4H-SiC, N-N pair (N_C–N_i), on the quasi-cubic site of C, net spin 0 μB at charge +2 and 1 μB at charge +1
functional: r2SCAN
remark: the pair isn't bound at some charges
mass-weighted atomic displacement between the relaxed +2 and +1 charge states: 0.78 amu^½ Å
largest single-atom relaxation between charge states +2 and +1: 0.09 Å

diamond cubic Si (Fd-3m, no. 227), Au-C pair (Au_Si–C_i), net spin 0 μB at charge -1 and 1 μB at charge -2
functional: DD-r²SCAN
remark: the same atoms are lower as another defect; the spin is unsure; may be a broken-symmetry spin state
mass-weighted atomic displacement between the relaxed -1 and -2 charge states: 1.31 amu^½ Å
largest single-atom relaxation between charge states -1 and -2: 0.08 Å